First-principles data

monoclinic CaPd₃P₂(201) slab (space group #12) by r2SCAN -> γ_surf 1.01 J m-2
cubic Fe₁₅Co (space group #221) by r2SCAN -> ρ 8.00 g/cc, signed distance to the hull of all other phases (positive above) 3 meV atom⁻¹, cohesive energy 4.70 eV per atom, total density of states (TDOS) at EF 0.70 per eV per atom
orthorhombic Ti₂Ta₃B₆ (space group #65) by r2SCAN -> shear modulus 232 GPa, elastic modulus (E) 545 GPa
YNi4Cu8 (space group I4/mmm) by r2SCAN -> magnetization M 0.00 μ_B/atom
FeAl2O4 (space group Fd-3m) by r2SCAN -> highest magnetic moment on any atom 3.24 μ_B, magnetisation μ0M 0.00 T, magnetic energy difference ΔE = E_other − EFM (lowest-energy other order) -24.6 meV per magnetic atom
tetragonal BaRh₂Ge₂ (space group #139) by r2SCAN -> formation enthalpy -0.82 eV per atom
CrB-type LaGa (space group Cmcm) by r2SCAN -> average volume per atom 28.1 A^3/atom
orthorhombic BaB₂Se₆ (space group #64) by r2SCAN -> shear modulus 12 GPa, elastic modulus (E) 31 GPa
orthorhombic MnCo₅ (space group #65) by r2SCAN -> shear modulus 107 GPa, elastic modulus (E) 269 GPa
monoclinic FePSe (space group #14) by r2SCAN -> magnetization M 0.00 μ_B/atom
KCu4As2 (space group R-3m) by r2SCAN -> shear modulus 22.2 GPa, elastic modulus (E) 59 GPa
monoclinic Zn₂Si₂AsP₃ (space group #5) by DD-RSH-CAM with spin-orbit coupling -> computed band gap Eg 1.91 eV
Rb5TlSe4 (space group Pmmn), (001) surface by r2SCAN+rVV10 -> γ_surf 0.31 J m-2
hexagonal MnAu₃ (space group #194) by r2SCAN -> average volume per atom 17.0 A^3/atom
orthorhombic Ta₅Ru₆Cu (space group #71) by r2SCAN -> shear modulus 85 GPa, elastic modulus (E) 231 GPa
orthorhombic Ag₃Au₅(111) slab (space group #65) by r2SCAN -> work function φ 4.69 eV
hexagonal CoGa₂Al₆ (space group #189) by r2SCAN -> shear modulus 43 GPa, elastic modulus (E) 111 GPa
tetragonal SrPd₂Ge₂ (space group #139) by r2SCAN -> average volume per atom 19.9 A^3/atom
rhombohedral Zr₂NiAl₃ (space group #166) by PBEsol -> magnetization M 0.00 μ_B/atom
monoclinic In₅As₃S₃ (space group #8) by r2SCAN+rVV10 -> computed volume deformation potential aV of the bandgap -2.53 eV, band gap pressure coefficient 64.6 meV per GPa, computed dE_g^dir/d ln V -2.53 eV
tetragonal Ti₃Pd₂(107) slab (space group #139) by r2SCAN -> γ_surf 1.89 J m-2
orthorhombic lanthanum yttriate(101) slab (space group #73) by r2SCAN -> γ_surf 1.07 J m-2
CuGaSeS (space group I212121) by r2SCAN+rVV10 -> ρ 5.10 g/cc, signed distance to the hull of all other phases (positive above) 8 meV atom⁻¹, cohesive energy 3.86 eV per atom
tetragonal Sm₂Ru₅Ga₉(114) slab (space group #139) by r2SCAN -> γ_surf 1.57 J m-2
triclinic Fe₅(PO₄)₄ (space group #2) by r2SCAN+U (remark: the magnetic order is undecided) -> highest magnetic moment on any atom 3.93 μ_B, magnetisation μ0M 0.16 T, magnetic energy difference ΔE = E_other − EFM (lowest-energy other order) -22 meV per magnetic atom
Rb3AuGe4 (space group Pmmn) by evGW0 from r2SCAN -> lowest direct quasiparticle bandgap at the evGW₀ level 1.84 eV
lithium niobite (LiNbO₂) by HSE06 -> computed direct band gap 2.41 eV
hexagonal LaAuO₂ (space group #194) by r2SCAN -> ρ 7.88 g/cc, signed distance to the hull of all other phases (positive above) 62 meV atom⁻¹, cohesive energy 5.63 eV per atom
monoclinic Mg₈Pt₂Sn (space group #12) by r2SCAN -> magnetization M 0.00 μ_B/atom
Heusler Co₂NbAl (space group #225) by r2SCAN -> ρ 7.56 g/cc, signed distance to the hull of all other phases (positive above) -123 meV atom⁻¹, cohesive energy 5.31 eV per atom, total density of states (TDOS) at EF 0.20 per eV per atom
scheelite strontium tungsten oxide (space group #88) by derived from r2SCAN and from AFQMC on cohesion (with the RPA's size correction) -> E_coh/V (AFQMC) 0.4374 eV/Å³
tetragonal CdZnSe₂(100) slab (space group #115) by r2SCAN+rVV10 -> γ_surf 0.51 J m-2